Simulation summary

Formula, Space group, Method, Remark, "Energy of mixing ΔE_mix (reference states: AgSbSe₃ and AgSbS₃, both in space group Cmcm) [meV atom⁻¹]"
Ag2 S3 Sb2 Se3, Cm, r2SCAN+D4+SOC, doubtful: it includes the strain energy of another functional's geometry, 8.523